{"formula": "(111) BaBi₃ surface", "sg": "Pm3̄m, #221", "case": "8.8 Å film", "xc": "r2SCAN meta-GGA", "remark": "doubtful", "density of states within about 0.2 eV of the Fermi level [states/eV per atom]": 0.574}
{"formula": "(001) Mg₃PdZn surface", "sg": "C2/m, #12", "case": "11.3 Å film", "xc": "r2SCAN meta-GGA", "mean distance to the nearest neighbour [Å]": 2.630, "distance between the film's outermost nuclei [Å]": 9.432, "shortest distance between two atoms [Å]": 2.550}
{"formula": "YGe2TaO8", "sg": "I-4m2", "xc": "DFT-LDA", "onset of strong absorption (10 per μm) [eV]": 4.198, "reflectance at 589 nm [%]": 13.79, "refractive index at 589 nm": 2.181, "extinction coefficient at 589 nm": 0.000, "refractive index at 193 nm": 2.204, "extinction coefficient at 193 nm": 0.816}
{"formula": "Ru4Ni3", "sg": "C2/m", "case": "(100) surface, 8.5 Å film", "xc": "MS-PBEl", "work function [eV]": 4.49}
{"formula": "BaPdP", "sg": "P2₁3, #198", "xc": "OFR2", "density of states within about 0.4 eV of the Fermi level [states/eV per atom]": 0.437}
{"formula": "Rb₃K₂CuAsP", "sg": "R3m, #160", "xc": "PET-OMat-S (machine-learned potential)", "formation energy [eV/atom]": -0.28}
{"formula": "(010) AuAg₄Al surface", "sg": "Cmmm, #65", "case": "6.3 Å film", "xc": "MS0", "remark": "doubtful: the k-mesh, or the interpolation on it, may be too coarse", "work function [eV]": 4.41}
{"formula": "BaAl2S4", "sg": "I422", "case": "(100) surface, 3.8 Å film", "xc": "PBEsol+D3(BJ)", "remark": "doubtful: it includes the strain energy of another functional's geometry", "surface energy [J/m2]": 0.49}
{"formula": "VSn₃Se₈", "sg": "P3̄m1, #164", "xc": "r²SCAN+D3(BJ)", "remark": "doubtful: the cell and its end members may not have kept one structure", "energy of mixing from SnSe2 and VSe2 in the P-3m1 structure [meV/atom]": 58.00}
{"formula": "MAX-phase Mo₂GaC", "case": "B substitutional on C (B_C), 1 in 8", "xc": "r2SCAN meta-GGA", "lattice constant a [Å]": 3.067, "lattice constant c [Å]": 13.04, "mean distance from the doped site to its 6 nearest neighbours [Å]": 2.150, "change in volume per atom [%]": 0.321}
{"formula": "(112̄0) SrCaAu₂Zn₂ surface", "sg": "P3̄m1, #164", "case": "11.3 Å film", "xc": "r2SCAN meta-GGA", "calculated band gap [eV]": 0.00}
{"formula": "4H(a)-TaSe₂", "case": "Sr substitutional on Ta (Sr_Ta) (site 3 of 3), 1 in 16", "xc": "rev-vdW-DF2", "remark": "doubtful: it includes the strain energy of another functional's geometry", "substitution energy [eV]": 1.86}
{"formula": "TaWNi₁₂Ga₂", "sg": "I4/mmm, #139", "xc": "OFR2", "density of states within about 0.4 eV of the Fermi level [states/eV per atom]": 0.562}
{"formula": "SiGe", "sg": "P6̄m2, #187", "case": "neutral Ge vacancy (V_Ge) (site 2 of 3), 36-atom cell, Ge-rich", "xc": "optB88-vdW", "remark": "doubtful: it includes the strain energy of another functional's geometry", "formation energy [eV]": 2.70}
{"formula": "Nb₁₄PtSn", "sg": "Cmmm, #65", "case": "neutral Sn-on-Nb antisite defect (Sn_Nb) (site 5 of 6), 32-atom cell, from the pure elements", "xc": "PET-OMat-S (machine-learned potential)", "formation energy [eV]": -0.11}
{"formula": "(010) BaVSn₂F₈ surface", "sg": "P1̄, #2", "case": "11.0 Å film", "xc": "r2SCAN meta-GGA", "electron affinity [eV]": 2.24}